Simulation summary

LiScPtSn (space group F4̄3m), biaxial ε∥ = +1%, (001) plane by TPSS → energy relative to the unstrained cell 1.308 meV/atom, mean in-plane stress, positive in tension 1.396 GPa
MgTaCo₂ (space group P4/mmm), ε_biax = +1.6% in the (001) plane, all other strains zero by HISS (remark: doubtful) → energy relative to the unstrained cell 6.789 meV/atom, mean in-plane stress, positive in tension 4.404 GPa
Sn3S2Se4 (space group P-3m1), +4.5% biaxial strain in the (0001) plane by PET-OMAD-S+D3(BJ) (machine-learned potential) (remark: doubtful: it relaxed to a cell whose proportions differ from the given one's by over 8%) → energy relative to the unstrained cell 24.27 meV/atom, mean in-plane stress, positive in tension 3.532 GPa
monoclinic Ga₂Se₃, ε_biax = +4.5% in the (010) plane, all other strains zero by r²SCAN → energy relative to the unstrained cell 27.06 meV/atom, mean in-plane stress, positive in tension 3.431 GPa
Cs₄Cu₄Te₃Se (space group Cm), -4.5% [100] uniaxial strain, lateral dimensions fixed by PET-OMAD-S (machine-learned potential) → energy relative to the unstrained cell 5.682 meV/atom, uniaxial stress, positive in tension -1.064 GPa
rhombohedral BaTiO₃, uniaxially strained by +1.5% along [112̄0] by optB86b-vdW → energy relative to the unstrained cell 1.242 meV/atom, uniaxial stress, positive in tension 2.428 GPa
AlZn3 (space group R-3m), +3% biaxial strain in the (0001) plane by r²SCAN (remark: doubtful: the k-mesh, or the interpolation on it, may be too coarse) → energy relative to the unstrained cell 7.933 meV/atom, mean in-plane stress, positive in tension 1.669 GPa
MgZnO2 (space group R3m), +2% biaxial strain in the (0001) plane, other dimensions held by PBEsol → energy relative to the unstrained cell 8.583 meV/atom, mean in-plane stress, positive in tension 5.872 GPa
NbCoNiAl (space group F4̄3m), uniaxially strained by +1% along [111] by HSE06 (remark: doubtful) → energy relative to the unstrained cell 1.263 meV/atom, uniaxial stress, positive in tension 2.953 GPa
HgCN₂ (space group P2₁/c), uniaxially strained by +1.2% along [001] by r2SCAN+rVV10 → energy relative to the unstrained cell 0.149 meV/atom, uniaxial stress, positive in tension 0.273 GPa
hexagonal BN, +1% [112̄0] uniaxial strain, lateral dimensions fixed by rev-vdW-DF2 → energy relative to the unstrained cell 2.337 meV/atom, uniaxial stress, positive in tension 8.637 GPa
InAl₂P₃ (space group I4̄m2), biaxial ε∥ = +2%, (001) plane by PBEsol → energy relative to the unstrained cell 5.857 meV/atom, mean in-plane stress, positive in tension 2.101 GPa